Simulation summary

WC predicts that MgRuPdIn (space group F-43m) has an average DOS within approximately ±0.2 eV of the Fermi level of 0.442 states/eV per atom and a mean Fermi speed of 5.286 10⁵ m/s.
PBEsol+SOC predicts that EuRhGa (space group P4/nmm) has an average DOS within approximately ±0.2 eV of the Fermi level of 1.654 states/eV per atom, a maximum atom-resolved spin moment of 6.505 μ_B and a magnitude of the largest atomic orbital magnetic moment of 0.429 μ_B.
DFT (r2SCAN) predicts that Zr3TaN4 (space group Pmm2) has an average DOS within approximately ±0.2 eV of the Fermi level of 0.341 states/eV per atom.
r²SCAN+rVV10 gives Hf2InS (space group R3m) an average DOS within approximately ±0.2 eV of the Fermi level of 0.529 states/eV per atom and a mean Fermi speed of 3.415 10⁵ m/s.
DFT (r2SCAN) predicts that Bi3FeO (space group Pm-3m) (on the lattice of Bi3GaO) has an average DOS within approximately ±0.2 eV of the Fermi level of 0.970 states/eV per atom, a spin polarisation in the vicinity of the Fermi level of -23.07 % and a maximum atom-resolved spin moment of 3.431 μ_B.
DFT (r2SCAN) gives Zr5Zn (space group P-62m) an average DOS within approximately ±0.2 eV of the Fermi level of 0.857 states/eV per atom, a Voigt–Reuss–Hill shear modulus of 44.63 GPa, a VRH-averaged elastic modulus E of 115.4 GPa, a second-order elastic constant C11 of 148.7 GPa, a second-order elastic constant C12 of 54.17 GPa and a second-order elastic constant C13 of 66.70 GPa.
HISS predicts that Fe5Ni (space group P4/mmm) (-3% uniaxial strain along [001]) (remark: not the ground state) has an average DOS within approximately ±0.2 eV of the Fermi level of 0.373 states/eV per atom, a spin polarisation in the vicinity of the Fermi level of -39.60 %, a maximum atom-resolved spin moment of 3.237 μ_B, a strain energy per atom of 6.180 meV atom⁻¹ and an applied uniaxial stress (σ > 0 for tension) of -4.843 GPa.
mBEEF predicts that YPtP (space group P-6m2) has an average DOS within approximately ±0.2 eV of the Fermi level of 0.349 states/eV per atom and a mean Fermi speed of 5.820 10⁵ m/s.
r²SCAN+D3(BJ) predicts that CaPt2Zn3 (space group P6/mmm) has an average DOS within approximately ±0.2 eV of the Fermi level of 0.302 states/eV per atom.
DFT (PBEsol) gives Au4BP (space group P4/mmm) an average DOS within approximately ±0.2 eV of the Fermi level of 0.449 states/eV per atom, an unscreened plasma energy averaged over polarisation directions of 6.666 eV, an in-plane Drude plasma frequency of 6.476 eV, an intraband plasma energy for polarisation parallel to the c axis of 7.029 eV, a directionally averaged resistivity–mean free path product of 9.167 10⁻¹⁶ Ω m² and a resistivity–mean free path product in the basal plane of 9.387 10⁻¹⁶ Ω m².
DFT-LDA predicts that ZrRhAl2 (space group P4/mmm) has an average DOS within approximately ±0.2 eV of the Fermi level of 0.607 states/eV per atom and a mean Fermi speed of 4.384 10⁵ m/s.
DFT (r2SCAN) gives RbPtF6 (space group R-3) (on the lattice of KPtF6) an average DOS within approximately ±0.2 eV of the Fermi level of 1.269 states/eV per atom.
HISS predicts that LuAlSi2 (space group P-3m1) (remark: doubtful) has an average DOS within approximately ±0.2 eV of the Fermi level of 0.236 states/eV per atom.
DFT (PBEsol) gives Sr2CaInN (space group P4/mmm) an average DOS within approximately ±0.2 eV of the Fermi level of 0.945 states/eV per atom, a Voigt–Reuss–Hill shear modulus of 29.10 GPa, a VRH-averaged elastic modulus E of 71.55 GPa, a second-order elastic constant C11 of 74.81 GPa, a second-order elastic constant C12 of 26.93 GPa and a second-order elastic constant C13 of 27.19 GPa.
WC predicts that Ba2Cd3AuGe4 (space group C222) has an average DOS within approximately ±0.2 eV of the Fermi level of 0.228 states/eV per atom.
DFT (PBEsol) gives Y3PdAg2 (space group P-3m1) an average DOS within approximately ±0.2 eV of the Fermi level of 0.666 states/eV per atom, a Voigt–Reuss–Hill shear modulus of 30.32 GPa, a VRH-averaged elastic modulus E of 81.13 GPa, a second-order elastic constant C11 of 125.5 GPa, a second-order elastic constant C12 of 66.16 GPa and a second-order elastic constant C13 of 58.87 GPa.